In6Ag3Ba2 (P-62m) was studied in DFT-PBEsol, where its compression modulus equals 48 GPa. Within MACE-MPA-0 (machine-learned potential), orthorhombic PtSi is found to have a compression modulus of 193 GPa. Within DFT-r2SCAN, BaMgIn3 (I-4m2) is found to have a compression modulus of 40 GPa. Within DFT-r2SCAN, CrCoNi2 (P4/mmm) (remark: doubtful) is found to have a compression modulus of 200 GPa.